Simulation summary

- β-MgPd3(110) surface (space group Pm-3m): DFT (r2SCAN) work function φ 4.47 eV
- Ta3P(100) surface (space group I-4): DFT (r2SCAN) work function φ 3.76 eV
- TmNi2RuBe2 (space group Cmmm), (021) surface, no spin: DFT (r2SCAN) work function φ 4.08 eV
- Ti3P (space group I-4), (100) surface: DFT (r2SCAN) work function φ 3.56 eV
- Hf4Ga2N(112) surface (space group P4/mmm): DFT (r2SCAN) work function φ 3.52 eV
- CoNi(100) surface (space group Pmma): DFT (r2SCAN) work function φ 5.02 eV
- μ-Ta6Ni7(01-12) surface: DFT (r2SCAN) work function φ 4.35 eV
- Er2OsIr(113) surface (space group P4/mmm): DFT (r2SCAN) work function φ 3.39 eV
- Zr3P (space group Pnma), (111) surface: DFT-PBEsol work function φ 3.34 eV
- HoCoNi2B2(201) surface (space group Cmmm), NM calculation: DFT (LDA) work function φ 4.36 eV
- HoNi4Al(100) surface (space group Cmmm), NM calculation: DFT (r2SCAN) work function φ 3.97 eV
- CoNi3(021) surface (space group Pmma): DFT (r2SCAN) work function φ 4.80 eV
- Lu2Hf2Ti2Ga3N3(010) surface (space group Cmc2_1): DFT (r2SCAN) work function φ 3.81 eV
- TiIr5Si (space group P4/mmm), (112) surface: DFT (r2SCAN) work function φ 5.09 eV
- Rh3InSn (space group R-3m), (0001) surface: DFT (r2SCAN) work function φ 4.24 eV
- Sc3P(130) surface (space group Cmcm): DFT-PBEsol work function φ 3.49 eV
- rock-salt CdO(100) surface: DFT-PBEsol work function φ 4.86 eV
- NbW9 (space group P-1), (210) surface: DFT (r2SCAN) work function φ 4.77 eV
- NbV2W7 (space group P2/m), (102) surface: DFT (r2SCAN) work function φ 4.51 eV
- PaNi2OsBe2(131) surface (space group Cmmm), NM calculation: DFT (LDA) work function φ 4.55 eV
- FeB-type YPt(001) surface: DFT (r2SCAN) work function φ 3.18 eV
- ThTa3Ni2(11-21) surface (space group P6/mmm), NM calculation: DFT (r2SCAN) work function φ 3.72 eV
- LuRu2Ga(100) surface (space group Fm-3m): DFT (r2SCAN) work function φ 4.00 eV
- Y2InGe2(201) surface (space group P4/mbm): DFT (r2SCAN) work function φ 3.85 eV